trigonal Ru₂PtBa₆O₁₂Cl₂ in P3̄m1 by r2SCAN and HSE06 → highest polar LO phonon frequency 775 cm-1
orthorhombic AlCuTeS in I2₁2₁2₁ by r²SCAN → highest polar LO phonon frequency 420 cm-1
Ag2BiAlS4 in Pmn21 by r²SCAN → highest polar LO phonon frequency 482 cm-1
hexagonal Rb₂Se₂ in P6̄2m by r2SCAN and r2SCAN+rVV10 → highest polar LO phonon frequency 137 cm-1
cubic ZrCa₆Se₈ in Fm3̄m by r2SCAN and r2SCAN+rVV10 → highest polar LO phonon frequency 269 cm-1
rhombohedral ZrCu₃Cs₂F₁₂ in R3̄m by r2SCAN and HSE06 → highest polar LO phonon frequency 603 cm-1
FeVO4·H2O in P-1 by r2SCAN+U and HSE06 → highest polar LO phonon frequency 3585 cm-1
triclinic ZnBaSi₃O₈ in P1̄ by r²SCAN → highest polar LO phonon frequency 1179 cm-1
trigonal CrMnLaO₆ in P3̄1c by r2SCAN+U and HSE06 → highest polar LO phonon frequency 741 cm-1
monoclinic GeS₂O₈ in C2/c by r2SCAN and r2SCAN+rVV10 → highest polar LO phonon frequency 1424 cm-1
rhombohedral NiTe₆O₁₃ in R3̄ by r2SCAN+U and HSE06 → highest polar LO phonon frequency 788 cm-1
monoclinic Cd₂Na₄Si₃O₁₀ in C2/c by r²SCAN → highest polar LO phonon frequency 1071 cm-1
CsZnBP2O8 in P-1 by r²SCAN → highest polar LO phonon frequency 1233 cm-1
gypsum (CaSO₄·2H₂O) by r2SCAN and r2SCAN+rVV10 → highest polar LO phonon frequency 3688 cm-1
MnAlSiO5 in Pnnm by r2SCAN+U and HSE06 → highest polar LO phonon frequency 1060 cm-1
rhombohedral CdRb₄Br₆ in R3̄c by r2SCAN and r2SCAN+rVV10 → highest polar LO phonon frequency 151 cm-1